DFT results

Calculations on barium cobalt niobium oxide (Ba4CoNbO8) (space group Cmmm) with r2SCAN+U shifted to the HSE06 gap yield a photon energy at which the direct absorption coefficient reaches 1 μm⁻¹ of 3.19 eV, a theoretical optical absorption onset relative to E_g of 0.17 eV, a photon energy at which the direct absorption coefficient reaches 10 μm⁻¹ of 3.61 eV, an α_dir(589 nm) of 0.00 per μm and a maximum theoretical PV efficiency for a 0.5-micrometer-thick absorber (direct absorption only) of 1.6 %.
Calculations on rubidium lead praseodymium bromide (RbPbPrBr6) (space group P-31c) with r2SCAN+rVV10 shifted to the HSE06 gap (remark: 4f levels left out) yield a photon energy at which the direct absorption coefficient reaches 1 μm⁻¹ of 4.94 eV, a theoretical optical absorption onset relative to E_g of 0.01 eV, a photon energy at which the direct absorption coefficient reaches 10 μm⁻¹ of 4.94 eV, an α_dir(589 nm) of 0.00 per μm and a maximum theoretical PV efficiency for a 0.5-micrometer-thick absorber (direct absorption only) of 0.0 %.
Calculations on Ba2PuO5(OH) (space group P1) with r2SCAN shifted to the HSE06 gap yield a photon energy at which the direct absorption coefficient reaches 1 μm⁻¹ of 3.23 eV, a theoretical optical absorption onset relative to E_g of 0.05 eV, a photon energy at which the direct absorption coefficient reaches 10 μm⁻¹ of 3.52 eV, an α_dir(589 nm) of 0.00 per μm and a maximum theoretical PV efficiency for a 0.5-micrometer-thick absorber (direct absorption only) of 2.6 %.
With r2SCAN shifted to the HSE06 gap, we obtain for vanadium oxide (V2O5) (space group P-1) a photon energy at which the direct absorption coefficient reaches 1 μm⁻¹ of 3.54 eV, a theoretical optical absorption onset relative to E_g of 0.10 eV, a photon energy at which the direct absorption coefficient reaches 10 μm⁻¹ of 3.73 eV, an α_dir(589 nm) of 0.00 per μm and a maximum theoretical PV efficiency for a 0.5-micrometer-thick absorber (direct absorption only) of 1.0 %.
With r2SCAN shifted to the HSE06 gap, we obtain for copper gold fluoride (CuAuF5) (space group P-1) a photon energy at which the direct absorption coefficient reaches 1 μm⁻¹ of 3.20 eV, a theoretical optical absorption onset relative to E_g of 0.02 eV, a photon energy at which the direct absorption coefficient reaches 10 μm⁻¹ of 3.37 eV, an α_dir(589 nm) of 0.00 per μm and a maximum theoretical PV efficiency for a 0.5-micrometer-thick absorber (direct absorption only) of 2.8 %.
With r2SCAN+U shifted to the HSE06 gap, we obtain for sodium calcium cerium bromide (NaCaCeBr6) (space group P-31c) a photon energy at which the direct absorption coefficient reaches 1 μm⁻¹ of 6.11 eV, a theoretical optical absorption onset relative to E_g of 1.28 eV, a photon energy at which the direct absorption coefficient reaches 10 μm⁻¹ of 7.52 eV, an α_dir(589 nm) of 0.00 per μm and a maximum theoretical PV efficiency for a 0.5-micrometer-thick absorber (direct absorption only) of 0.0 %.
With r2SCAN+U shifted to the HSE06 gap, we obtain for CuFe2(AsO4)2(OH)2 (space group P-1) a photon energy at which the direct absorption coefficient reaches 1 μm⁻¹ of 4.31 eV, a theoretical optical absorption onset relative to E_g of 0.41 eV, a photon energy at which the direct absorption coefficient reaches 10 μm⁻¹ of 4.42 eV, an α_dir(589 nm) of 0.00 per μm and a maximum theoretical PV efficiency for a 0.5-micrometer-thick absorber (direct absorption only) of 0.0 %.
Calculations on Li2LaIO6 (space group R-3) with r2SCAN shifted to the HSE06 gap yield a photon energy at which the direct absorption coefficient reaches 1 μm⁻¹ of 5.17 eV, a theoretical optical absorption onset relative to E_g of 0.26 eV, a photon energy at which the direct absorption coefficient reaches 10 μm⁻¹ of 5.97 eV, an α_dir(589 nm) of 0.00 per μm and a maximum theoretical PV efficiency for a 0.5-micrometer-thick absorber (direct absorption only) of 0.0 %.
With r2SCAN+rVV10 shifted to the HSE06 gap, we obtain for RbSrAsS4 (space group P21/m) a photon energy at which the direct absorption coefficient reaches 1 μm⁻¹ of 3.28 eV, a theoretical optical absorption onset relative to E_g of 0.17 eV, a photon energy at which the direct absorption coefficient reaches 10 μm⁻¹ of 4.01 eV, an α_dir(589 nm) of 0.00 per μm and a maximum theoretical PV efficiency for a 0.5-micrometer-thick absorber (direct absorption only) of 2.4 %.
With r2SCAN+rVV10 shifted to the HSE06 gap, we obtain for rubidium holmium yttrium sulfide (Rb2HoYS4) (space group P2/m) (remark: 4f levels left out) a photon energy at which the direct absorption coefficient reaches 1 μm⁻¹ of 3.90 eV, a theoretical optical absorption onset relative to E_g of 0.67 eV, a photon energy at which the direct absorption coefficient reaches 10 μm⁻¹ of 3.96 eV, an α_dir(589 nm) of 0.00 per μm and a maximum theoretical PV efficiency for a 0.5-micrometer-thick absorber (direct absorption only) of 0.1 %.
With r2SCAN+rVV10 shifted to the HSE06 gap, we obtain for C14H14MoO6 (space group P-1) a photon energy at which the direct absorption coefficient reaches 1 μm⁻¹ of 3.49 eV, a theoretical optical absorption onset relative to E_g of 0.02 eV, a photon energy at which the direct absorption coefficient reaches 10 μm⁻¹ of 4.26 eV, an α_dir(589 nm) of 0.00 per μm and a maximum theoretical PV efficiency for a 0.5-micrometer-thick absorber (direct absorption only) of 0.7 %.
Calculations on BaSr2AlO4F (space group I4/mcm) with r2SCAN shifted to the HSE06 gap yield a photon energy at which the direct absorption coefficient reaches 1 μm⁻¹ of 6.64 eV, a theoretical optical absorption onset relative to E_g of 0.52 eV, a photon energy at which the direct absorption coefficient reaches 10 μm⁻¹ of 7.10 eV, an α_dir(589 nm) of 0.00 per μm and a maximum theoretical PV efficiency for a 0.5-micrometer-thick absorber (direct absorption only) of 0.0 %.